DFT results

Calculations on HfCu2Ca2S5 (C2/m, monoclinic) with HSE yield a calculated smallest direct gap of 1.35 eV, a density of 4.63 g/cm^3 and an energy above the convex hull of competing phases of 27 meV atom⁻¹.
Calculations on Yb3Al5O12 garnet with HSE06+D3 (remark: the magnetic order is undecided) yield a magnetization M of 0.0 μB per atom.
Calculations on GaZn26S27 (F-43m, cubic) with r²SCANh yield a volume per atom of 20 Å³/atom.
Calculations on IrBi24Te23Se24 (Cm, monoclinic) with r²SCAN+rVV10 yield a shear modulus of 12 GPa and a Young's modulus E of 31 GPa.
Calculations on VSr6O8 (Fm-3m, cubic) with r²SCAN yield a volume per atom of 17 Å³/atom.
Calculations on VMn2Ge (F-43m, cubic) with the study of a magnetic slab (r²SCAN) yield a bulk-to-surface increase in magnetic moment Δμ of the most strongly magnetic species of 0.24 μB.
Calculations on ThIr (Cmcm) with r²SCAN yield a current spin polarisation (positive for majority spin) of 0.00 %, a ħω_p (minimum over directions) of 4.86 eV, a maximum plasma frequency over all directions of 6.12 eV, a resistivity–MFP product of 11.5 10⁻¹⁶ Ω m², a ρ × λ (best axis) of 9.5 10⁻¹⁶ Ω m² and a ρ × λ (worst-case axis) of 14.8 10⁻¹⁶ Ω m².
With r²SCAN, we obtain for Mg3Ir2In2 (P63/mmc) a density of 8.74 g/cm^3, an energy above the convex hull of competing phases of 3 meV atom⁻¹, a crystal binding energy relative to isolated atoms of 3.84 eV/atom and a D(E_F) of 0.31 per eV per atom.